First-principles data

[LAK on r²SCAN geometries] InGaZnO4 in the amorphous phase, H atom (neighbours Zn at 1.69 Å (which has 4 O), Ga at 2.18 Å (4 O); nearest O at 2.23 and 2.27 Å) at interstitial H (charge 0; as H on metal; nearest metals Zn at 1.7 Å, Ga at 2.2 Å, Zn at 2.8 Å, Ga at 2.8 Å and Ga at 3.0 Å) (remark: a learned potential made the glass; this form is never the stable one in HSE06): net s spin on the atom (in its PAW sphere) = 0.212 electrons
[r²SCAN+rVV10 + harmonic transition-state theory on rescaled r²SCAN geometries and vibrations] NiSi in Pnma, Cl migration by the interstitial mechanism, at rest Cl takes a site of Si and pushes that atom out, in the slowest direction, along [100] (remark: not checked against measurements; the small cell strains the interstitial, raising its energy; the small cell strains the saddle, raising its energy; one saddle of the network is mostly a move of host atoms, with an assumed prefactor; an unconverged hop may be higher; a lower path may have been missed; most of the impurity would be trapped at vacancies, so a measured diffusivity would be lower; reaching this path from the most stable site may cost more): log10 of the diffusivity in m²/s (100 °C) = -29.3, log10 of the diffusivity in m²/s (400 °C) = -19.3, log10 of the diffusivity in m²/s (800 °C) = -14.7, activation energy of diffusion (Arrhenius slope at 400 °C) = 1.65 eV, log10 of the diffusion prefactor D0 in m²/s (400 °C) = -7.0
[HSE06-D3//r²SCAN+rVV10] 1,3-dimethylimidazol-2-ylidene adsorbed on bare Cu2O(111), non-dissociative adsorption, θ = 0.81 nm⁻² (remark: at best metastable, as a reacted form is lower in r2SCAN+rVV10): adsorption energy (negative if bound) = -2.69 eV
[scalar-relativistic r²SCAN] isolated neutral As–Hf atom pair, head-on approach along the lowest potential curve found, at the stated c.m. energy (remark: not checked against measurements): distance of closest approach (at 300 eV) = 0.894 Å, distance of closest approach (at 1000 eV) = 0.666 Å, distance of closest approach (at 3000 eV) = 0.4899 Å
[r²SCAN with HSE06 band edges] monoclinic ordered Ga0.125Al0.875N in Cm, #8, Cd_Ga center, atomically ordered alloy, each species in equilibrium with its pure elemental phase (remark: not converged with the cell's size; not checked against measurements): formation energy with Fermi level in mid gap = 3.14 eV, most stable charge with Fermi level in mid gap = -1 e
[PBE0-D3(BJ)//ωB97X-D3(BJ)] gaseous AlCl2(OtBu), name: (tert-butoxo)dichloroaluminium (remark: not checked against measurements): adiabatic ionization energy = 9.46 eV, adiabatic electron affinity = 1.00 eV, anion vertical detachment energy = 2.41 eV
[DD-PBE0] N on O's site in amorphous In2O3, at an O site originally bonded to In at 2.12 Å, In at 2.13 Å, In at 2.26 Å, In at 2.36 Å (remark: a learned potential made the glass; not checked against measurements, and a related check on crystals missed; a single hole may be bound too weakly; one site in one model): effective correlation energy U = -0.32 eV
[r²SCAN-D4//ωB97X-D3(BJ)] gas-phase ion-pair formation e⁻ + Ta(OMe) → Ta⁺ + OCH3⁻ + e⁻ (remark: not checked against measurements; an atom's spin-orbit lowering may be too small): thermochemical threshold energy at 0 K = 10.15 eV
[PBE0-D3(BJ)] gas-phase reaction Al(OEt)3 + NH3 → Al(NH2)(OEt)2 + EtOH (remark: not checked against measurements; the saddle lies below the separated products; the reactants first form a complex; the barrier from the reactants' complex may be much higher): activation enthalpy at 298 K (one step, from separated reactants) = -45.5 kJ/mol, activation entropy at 298 K and 1 bar (one step, from separated reactants) = -162 J/(mol K)
[ωB97M-V//ωB97X-D3(BJ)] the gas-phase dissociative electron attachment e⁻ + BCl(OMe) → BCl + OCH3⁻ (remark: not checked against measurements): thermochemical threshold energy at 0 K = 2.53 eV
[ωB97M-V//ωB97X-D3(BJ)] gaseous CH3CH2CC (remark: not checked against measurements): adiabatic ionization energy (the cation is rearranged) = 7.51 eV
[RPBE] Co substituting for Si at the coincidence interface of B20 CoSi(001) with Ti(0001), a single antisite atom per 1.15 nm², 6:15 in-plane cell ratio, misoriented by 0°, Ti strained 3.4%/-0.5% (remark: not checked against measurements; an idealized interface, with no sites tried inside the Ti; the partner has distorted; a lower structure may exist; the interface was relaxed in a higher electronic state): segregation energy from a substitutional site in bulk CoSi (negative if bound) (most stable site) = -0.56 eV
[r²SCAN on r²SCAN+rVV10 geometries] α-cristobalite SiO2(101) with 4.9 single silanols per nm², C atom (in C12H29HfN3; bonded to 2 H, N and C; one of 5 alike) of the adsorbed product of the step O-Hf(NEt2)3* + H → O-Hf(NEt2)2(NEtCHMe)* + H2 (earlier: Hf(NEt2)4 binds at O-H and loses NEt2 as HNEt2), coverage 0.61 per nm² (remark: the product may have lower forms): Bader charge of C (ground state) = 0.38 e, Bader charge of C (with the core hole, counting its charge) = -0.73 e, adsorbate's gain of Bader electrons with the core hole (which overstates the charge transfer) = 0.10, range of the initial-state C 1s shifts over the like atoms (highest less lowest) = 0.18 eV
[ωB97M-V/C-PCM//B3LYP-D4 with no outer waters] reaction [Al(H2O)6]³⁺ + SO4²⁻ ⇌ [Al(SO4)(H2O)5]⁺ + H2O in aqueous solution, ligand, in any protonation state: sulfate (remark: the same calculation in ωB97M-V/SMD missed its lab check): log10 of the binding constant at 25 °C = 28.1
[r²SCAN+rVV10] Na+Ga co-substituted rocksalt ZnO (cation-site fractions: 25% Na, 25% Ga), relaxed lattice parameters and positions (zero stress), one Zn24Na12Ga12O48 SQS, no configurational averaging (remark: not checked against measurements): lattice constant a = 4.290 Å
[PBEsol + Boltzmann transport] tetragonal MgPPd5 in P4/mmm, #123 (remark: the same calculation in r2SCAN missed its lab check): phonon-limited resistivity at 295 K (along a) = 13.6 μΩ cm, phonon-limited resistivity at 295 K (along c) = 9.14 μΩ cm, phonon-limited resistivity at 295 K (averaged over directions) = 11.7 μΩ cm
[r²SCAN+rVV10] layered hexagonal (held flat) Al0.83Sc0.17N with Gd on 8.33% of the cation sites, stress-free, one quasi-random Al36Sc8Gd4N48 cell: volume per cation site = 21.97 Å³, c/a ratio = 1.268
[r²SCAN + a Boltzmann size-effect model] D023 Al3Zr in I4/mmm, #139, top surface (100), transport along [010], monocrystalline, completely diffuse boundary scattering, D0_23 ordering (remark: not checked against measurements; its bulk resistivity comes from a calculation that missed its lab check): thin-film resistivity at 295 K (5 nm thick) = 22.0 μΩ cm, thin-film resistivity at 295 K (10 nm thick) = 15.9 μΩ cm, thin-film resistivity at 295 K (20 nm thick) = 12.3 μΩ cm
[r²SCAN-D4/SMD//B3LYP-D4] aqueous cleavage of the In-O bond of In(OH)2(H2O)-OSn(OH)3 (a cluster model of an oxide of In, Ga, Zn or Sn, such as IGZO or ITO) by HF2⁻, 3 additional explicit water molecules, 1 M etchant, pathway in which the metal first binds the incoming group (remark: this method missed its lab check; in ωB97M-V/SMD it lies below a neighboring minimum, so is no barrier from that side; includes the metal's uptake of water; the metal may hold too few waters; forms with a further bridge, which can be much lower, were left out): Gibbs energy of the third transition state relative to the separated reactants (In-O breaks, 25 °C) = -90.5 kJ/mol
[r²SCAN+rVV10] Ti-doped m-Hf0.5Zr0.5O2 (P21/c), 18.8 cat% Ti, relaxed lattice parameters and positions (zero stress), one Hf13Zr13Ti6O64 SQS, no configurational averaging (remark: not checked against measurements): energy relative to the polar Pca21 phase = -51.7 meV per formula unit
[ωB97M-V//ωB97X-D3(BJ)] the gas-phase ion-pair formation e⁻ + SiF(NMe2)2 → Si(NMe2)2⁺ + F⁻ + e⁻ (remark: not checked against measurements): thermochemical threshold energy at 0 K = 8.75 eV
[r²SCAN-D4//ωB97X-D3(BJ)] gaseous HNCO, name: isocyanic acid (remark: this method's mean absolute error is over its lab check's limit; the ion is at best metastable): adiabatic electron affinity = -0.41 eV
[LAK on r²SCAN geometries] amorphous In-Ga-Zn-O (In:Ga:Zn = 3:1:2), O atom (neighbours Ga at 1.84 Å (which has 5 O), Zn at 1.93 Å (4 O), In at 2.12 Å (6 O); 2.38 Å from the defect) at interstitial H (charge 0; as H on metal; nearest metals Zn at 1.7 Å, Zn at 1.9 Å, In at 2.7 Å, Ga at 3.1 Å and In at 3.3 Å) (remark: a learned potential made the glass; the structure isn't a minimum in HSE06; this form is never the stable one in HSE06): net s spin on the atom (in its PAW sphere) = 0.003 electrons, net p spin on the atom (in its PAW sphere) = 0.101 electrons
[rev-vdW-DF2] MoSi2(112) surface reaction NH2* → NH* + H* (tetragonal structure, Si-terminated slab, 16.9 at./nm² of preadsorbed Si), supercell area of 1.24 nm² (remark: the layer has a lower arrangement that the search missed; the surface itself rearranges; the layer rearranges into a lower form than its reference): N-H distance in the transition state (breaking bond) = 1.43 Å, magnitude of the transition state's imaginary frequency (rigid slab) = 1358 cm-1, net Bader charge on the adsorbate in the transition state = -1.23 e
[PBE0-D3(BJ)//ωB97X-D3(BJ)] gaseous GeCl2(PH3), name: dichloro(phosphine)germanium (remark: not checked against measurements): vertical ionization energy = 9.09 eV, adiabatic ionization energy = 8.51 eV, adiabatic electron affinity (the anion is in loosely held pieces) = 1.21 eV, anion vertical detachment energy (the anion is in loosely held pieces) = 1.84 eV
[PBEsol ΔSCF on r²SCAN+rVV10 geometries] bare Ir(111) slab, Ru atom (bonded to H and 10 C) of intact adsorbed Ru(EtCp)2, 0.98 nm⁻² coverage (remark: not checked against measurements; partly dissociated, with a bond stretched by over 18%; at best metastable, as a reacted form is lower; less sure for a transition metal in a compound): core-level Ru 3d5/2 binding-energy shift (relative to Ru bonded to 10 C in gaseous Ru(EtCp)2, after adding the adsorbate-free surface's work function) = 0.96 eV
[DFT (r2SCAN)] H interstitial in amorphous In-Ga-Zn-O (In:Ga:Zn = 2:2:1), charge +1, hydroxyl O bonded to Zn at 1.99 Å and In at 2.17 and 2.59 Å, next O at 1.56 Å from H (remark: a learned potential made the glass; this method's wavenumbers just missed their lab check): harmonic O-H stretch wavenumber = 2840 cm-1, O-H bond length = 1.010 Å, Bader charge of H = 0.63 e
[r²SCAN-D4//PBE0-D3(BJ)] gas-phase reaction PMe2(NMe2) → PMe2 + NMe2 (remark: not checked against measurements): bond dissociation enthalpy at 298 K = 258.3 kJ/mol
[rev-vdW-DF2] W((CH3)3CN)2(N(CH3)2)2 adsorbed on W(110): zero-point energy change on adsorption = -0.04 eV, net Bader charge on the adsorbate = -1.26 e, work function change on adsorption (one adsorbate per 1.78 nm²) = -1.33 eV, highest harmonic wavenumber of the adsorbate = 3110 cm-1
[transition-state theory on rev-vdW-DF2//r²SCAN+rVV10] Ru(0001) (clean surface), bis(ethylcyclopentadienyl)ruthenium adsorbed on a full inhibitor layer of bis(dimethylamino)dimethylsilane (bound by SiMe2(NMe2)2 → SiC6H17N2* + ½ H2; 1.9 per nm²), at a gas pressure of 10 Pa, in a 1.57 nm² simulation cell (remark: not checked against measurements; with estimated vibrations): log10 of the equilibrium fractional coverage by the intact molecule, ignoring reactions (250 °C) = -9.0
[r²SCAN-D4//ωB97X-D3(BJ)] gaseous GaCl2(NEt2), name: dichloro(diethylamido)gallium (remark: not checked against measurements): adiabatic ionization energy = 7.85 eV, adiabatic electron affinity = 1.30 eV, anion vertical detachment energy = 2.30 eV
[DFT (r2SCAN)] amorphous In-Ga-Zn-O (In:Ga:Zn = 5:1:3), O atom (bonded to 3 In and 1 Zn; 3.58 Å from the defect) at interstitial H (charge +1; as a hydroxyl; nearest metals Zn at 2.2 Å, Ga at 2.5 Å, In at 2.7 Å, In at 2.7 Å and In at 2.7 Å) (remark: not checked against measurements; a learned potential made the glass; the structure isn't a minimum in HSE06; without the cell's charged background, about 0.2 eV higher per unit of positive charge; with the core hole its sign may differ): initial-state O 1s binding-energy shift (relative to its element's mean in the defect-free film) = 0.46 eV, initial-state O 1s binding-energy shift (relative to the same atom without the defect) = 0.34 eV